DFT results

HSE06-D3(BJ)//r2SCAN+rVV10 predicts that the etch step (*N)2(*NH)Sn(NH2) + HCl(g) → (*N)2(*NH)SnCl + NH3(g) (HCl replacing NH2; Sn in place of the reacting Si atom) on β-Si3N4(0001) with NH2 and NH coverages of 6.0 and 6.0 nm⁻² (simulation cell of 1.50 nm²) (remark: r2SCAN+rVV10 missed its lab check on barriers; a higher saddle may lie on the way; the saddle covers only a later part of the step) has an energy barrier measured from the path's initial state of 0.28 eV and an ETS (relative to separated reactants) of -0.82 eV.

RPBE//r2SCAN+rVV10 predicts that the reaction CH3* → CH2* + H* (decomposition of an adsorbed fragment; the group's H moves to a surface As atom that is bonded to its site, and its C atom bonds to a surface In atom that is two bonds from its site) at two bonded surface atoms (In-CH3 and As-H) on otherwise clean InAs(110) surface (A = 1.57 nm² per surface cell) (remark: r2SCAN+rVV10 missed its lab check on barriers) has an activation barrier of 3.27 eV and a reverse barrier of 1.38 eV.

RPBE//r2SCAN+rVV10 gives the etch step ClF3(g) → ClF2 (on 1 O) + F (on 1 Zr) (ClF3 breaking its Cl-F bond) on bare monoclinic ZrO2(-111) (1.33 nm² cell) (remark: not checked against measurements; a barrierless path may exist; other bonds change too) an energy barrier measured from the path's initial state of 0.05 eV, an ETS (relative to separated reactants) of -0.61 eV, a reverse barrier of 0.16 eV and an overall energy barrier (largest rise from any state to a later one) of 0.05 eV.

rev-vdW-DF2//r2SCAN+rVV10 predicts that the reaction SiH3* → SiH2* + H* (decomposition of an adsorbed fragment; the group's H moves to a surface Ge atom that is three or more bonds from its site, and its Si atom bonds to a surface Ge atom that is two bonds from its site) at the two atoms of one dimer (Ge-SiH3 and Ge-H) on otherwise clean Ge(001)-2×1 with an in-plane strain of −3.0% (A = 2.41 nm² per surface cell) (remark: r2SCAN+rVV10 missed its lab check on barriers; a lower path may exist; a state with two lone dangling bonds may have a lower, spin-polarized form) has an activation barrier of 1.42 eV and a reverse barrier of 0.90 eV.

r2SCAN+rVV10 gives the etch step (*O)SiF3 + H2O(g) → *OH + SiF3(OH)(g) (H2O breaking the last Si-O back bond; once the site has reacted with 2 HF) on amorphous SiO2 with 1.4 free OH per nm² (at the Si that starts bonded to F at 1.56, F at 1.57, F at 1.58 and O at 1.59 Å, whose 1.59 Å bond breaks, 1.45 nm² cell) (remark: this method missed its lab check on barriers; a higher saddle may lie on the way; one patch of a glass that a learned potential made; one site of one small amorphous model; the surface is metastable, as it has a lower form) a forward barrier from the adsorbed state of 1.04 eV, an ETS (relative to separated reactants) of 0.41 eV and a backward barrier from the surface-bound products of 0.89 eV.

rev-vdW-DF2//r2SCAN+rVV10 predicts that the reaction O-AlMe2* + N2O → O-AlMe(OMe)* + N2 (oxidant's insertion; following O-H* + AlMe3 → O-AlMe2* + CH4; the grafted Al is bonded to one O and one OH of the surface) on hydroxylated α-Al2O3(0001), with 15.3 bridging OH per nm² (1.37 nm² cell) (remark: not checked against measurements) has an Ea (relative to the adsorbed state) of 1.38 eV, a TS energy vs. separated reactants of 1.08 eV, a backward barrier from the adsorbed products of 4.27 eV and an overall kinetic barrier for reaction and desorption (largest cumulative climb between any state and a later one) of 1.38 eV.

r2SCAN+rVV10 predicts that the reaction Al(CH3)3(g) + NH2* → NH(Al(CH3)2)* + CH4(g) (exchange with a surface group; the two bonds swap partners) at a surface Al atom on otherwise clean AlN(10-10) (a neighbouring N bears H, 1.23 nm² cell) (remark: not checked against measurements) has an Ea (relative to the adsorbed state) of 1.69 eV, a TS energy vs. separated reactants of -0.69 eV and a backward barrier from the adsorbed products of 2.19 eV.

r2SCAN+rVV10 predicts that the reaction GeCl4(g) → GeCl3* + Cl* (dissociative adsorption) at the two atoms of the upper terrace's last dimer (bare Si and bare Si) on otherwise H-covered Si(001)-2×1 with rebonded SB steps (4.73 nm² cell) (remark: this method missed its lab check on barriers) has an Ea (relative to the adsorbed state) of 0.18 eV, a TS energy vs. separated reactants of -0.17 eV, a reverse barrier of 3.01 eV and an overall energy barrier (largest rise from any state to a later one) of 0.18 eV.